Calculated properties

ωB97M-V/SMD//B3LYP-D4 predicts that Si-Cl hydrolysis of Si(SiH<sub>3</sub>)<sub>3</sub>-Cl by H2O (halogen-etched Si cluster model, aqueous) (no additional explicit waters, 1 M etchant, direct pathway without adduct formation) (remark: this method missed its lab check) has a gas-phase electronic contribution to ΔG‡ at 25 °C of 85.5 kJ mol⁻¹, an implicit solvation contribution to the free energy barrier at 25 °C of -16.7 kJ mol⁻¹, a zero-point energy contribution to the Gibbs free energy of activation at 25 °C of 9.0 kJ mol⁻¹, a ΔH<sub>therm</sub> contribution to ΔG‡(25 °C) of -2.9 kJ mol⁻¹ and a −TΔS‡ at 25 °C of 29.7 kJ mol⁻¹.

ωB97M-V/SMD//B3LYP-D4 gives the aqueous oxidation of the Si-Ge bond of SiH3-GeH3 (a cluster model of SiGe) by H2O2 with HF (3 further explicit waters, etchant at 1 mol/L, its parts already together, multistep oxidation) (remark: this method missed its lab check; ωB97M-V's barriers for Ge and SiGe are far above those from measured etch rates) a gas-phase electronic contribution to ΔG‡ at 25 °C of 118.5 kJ mol⁻¹, an implicit solvation contribution to the free energy barrier at 25 °C of -31.8 kJ mol⁻¹, a zero-point energy contribution to the Gibbs free energy of activation at 25 °C of -3.7 kJ mol⁻¹, a ΔH<sub>therm</sub> contribution to ΔG‡(25 °C) of 0.1 kJ mol⁻¹ and a −TΔS‡ at 25 °C of 47.5 kJ mol⁻¹.

ωB97M-V/SMD//B3LYP-D4 predicts that the HF-mediated oxidation of the Si-H linkage of cluster SiH(GeH<sub>3</sub>)<sub>2</sub>-H (SiGe model) by peracetic acid in H2O (3 extra explicit H2O, preassociated etchant at 1 mol/L, concerted oxidation) (remark: this method missed its lab check) has a gas-phase electronic contribution to ΔG‡ at 25 °C of 100.6 kJ mol⁻¹, an implicit solvation contribution to the free energy barrier at 25 °C of -2.7 kJ mol⁻¹, a zero-point energy contribution to the Gibbs free energy of activation at 25 °C of -6.8 kJ mol⁻¹, a ΔH<sub>therm</sub> contribution to ΔG‡(25 °C) of 1.4 kJ mol⁻¹ and a −TΔS‡ at 25 °C of 49.7 kJ mol⁻¹.

ωB97M-V/SMD//B3LYP-D4 gives Si–N bond scission by aqueous HF/HCl in the SiN_x model cluster Si(NHSiH<sub>3</sub>)<sub>2</sub>(NH<sub>2</sub>)-NH<sub>2</sub> (3 additional explicit water molecules, 1 M preassociated etchant, associative pathway) (remark: this method missed its lab check; ωB97M-V's Si-N barriers are far below those from measured etch rates) a gas-phase electronic contribution to ΔG‡ at 25 °C of 57.4 kJ mol⁻¹, an implicit solvation contribution to the free energy barrier at 25 °C of 2.5 kJ mol⁻¹, a zero-point energy contribution to the Gibbs free energy of activation at 25 °C of -6.4 kJ mol⁻¹, a ΔH<sub>therm</sub> contribution to ΔG‡(25 °C) of 0.0 kJ mol⁻¹ and a −TΔS‡ at 25 °C of 0.1 kJ mol⁻¹.

ωB97M-V/SMD//B3LYP-D4 gives the oxidative attack of peroxyacetic acid on the Si-C bond of Si(OH)<sub>2</sub>F-CH<sub>3</sub> (a low-k organosilicate cluster model) in aqueous solution (3 extra explicit H2O, [etchant] = 1 M, multistep oxidation pathway) (remark: this method missed its lab check; B3LYP-D4 and ωB97M-V disagree, so the saddle may be misplaced; probably too high, as this functional overestimates saddles with a long O-O bond) a gas-phase electronic contribution to ΔG‡ at 25 °C of 77.7 kJ mol⁻¹, an implicit solvation contribution to the free energy barrier at 25 °C of 6.7 kJ mol⁻¹, a zero-point energy contribution to the Gibbs free energy of activation at 25 °C of 9.9 kJ mol⁻¹, a ΔH<sub>therm</sub> contribution to ΔG‡(25 °C) of -5.2 kJ mol⁻¹ and a −TΔS‡ at 25 °C of 63.0 kJ mol⁻¹.

ωB97M-V/SMD//B3LYP-D4 predicts that Si(OH)<sub>3</sub>–N(CH<sub>3</sub>)SiH<sub>3</sub> + H2O (aqueous Si–N cleavage, SiCN cluster model) (associative route in pure H₂O, 3 explicit waters in addition to the reactants) (remark: this method missed its lab check; ωB97M-V's Si-N barriers are far below those from measured etch rates) has a gas-phase electronic contribution to ΔG‡ at 25 °C of 61.0 kJ mol⁻¹, an implicit solvation contribution to the free energy barrier at 25 °C of -31.2 kJ mol⁻¹, a zero-point energy contribution to the Gibbs free energy of activation at 25 °C of 8.0 kJ mol⁻¹, a ΔH<sub>therm</sub> contribution to ΔG‡(25 °C) of -1.7 kJ mol⁻¹ and a −TΔS‡ at 25 °C of 44.4 kJ mol⁻¹.

ωB97M-V/SMD//B3LYP-D4 predicts that the reaction of the silicon oxynitride model cluster Si(OSiH<sub>3</sub>)<sub>3</sub>-NHSiH<sub>3</sub> with H<sub>3</sub>PO<sub>4</sub> and H<sub>3</sub>O⁺ in water to break the Si–N bond (3 additional explicit water molecules, 1 M preassociated etchant, associative pathway) (remark: this method missed its lab check; ωB97M-V's Si-N barriers are far below those from measured etch rates) has a gas-phase electronic contribution to ΔG‡ at 25 °C of -74.8 kJ mol⁻¹, an implicit solvation contribution to the free energy barrier at 25 °C of 25.3 kJ mol⁻¹, a zero-point energy contribution to the Gibbs free energy of activation at 25 °C of 20.7 kJ mol⁻¹, a ΔH<sub>therm</sub> contribution to ΔG‡(25 °C) of -2.6 kJ mol⁻¹ and a −TΔS‡ at 25 °C of 69.0 kJ mol⁻¹.

ωB97M-V/SMD//B3LYP-D4 gives HF/H<sub>3</sub>PO<sub>4</sub> etching of the Si–O bond of Si(OH)<sub>2</sub>–O in the cyclic cluster Si(OH)<sub>2</sub>O(SiH<sub>2</sub>O) modelling strained SiO<sub>2</sub>, in aqueous solution (3 additional explicit water molecules, 1 M preassociated etchant, associative pathway) (remark: this method missed its lab check) a gas-phase electronic contribution to ΔG‡ at 25 °C of -97.6 kJ mol⁻¹, an implicit solvation contribution to the free energy barrier at 25 °C of 63.7 kJ mol⁻¹, a zero-point energy contribution to the Gibbs free energy of activation at 25 °C of 1.6 kJ mol⁻¹, a ΔH<sub>therm</sub> contribution to ΔG‡(25 °C) of -0.7 kJ mol⁻¹ and a −TΔS‡ at 25 °C of 55.4 kJ mol⁻¹.